Calculated properties

crystal & system & theory & remark & initial-state O 1s binding-energy shift (relative to its element's mean in the defect-free film) [eV] & initial-state O 1s binding-energy shift (relative to the same atom without the defect) [eV] \\
\hline
amorphous InGaZnO4 of low density (5.24 g/cm³) & O atom (bonded to 3 In; to 4 In without the defect; 2.93 Å from the defect) at an O vacancy holding one H (charge +1; as H on metal; the missing O was bonded to 2 In and 1 Ga; nearest metals Ga at 1.8 Å, In at 2.3 Å, In at 2.4 Å, Ga at 3.3 Å and In at 3.4 Å) & r2SCAN & not checked against measurements; a learned potential made the glass; without the cell's charged background, about 0.2 eV higher per unit of positive charge; with the core hole its sign may differ & -0.23 & -0.23 \\
amorphous phase of In-Ga-Zn-O with 10:1:1 cation stoichiometry & O atom (bonded to 2 In and 1 Ga; 3.60 Å from the defect) at interstitial H (charge +1; as a hydroxyl; nearest metals Zn at 2.2 Å, In at 2.5 Å, In at 2.6 Å, In at 2.7 Å and In at 2.9 Å) & r2SCAN & not checked against measurements; a learned potential made the glass; without the cell's charged background, about 0.2 eV higher per unit of positive charge; with the core hole its sign may differ & 0.27 & -0.04 \\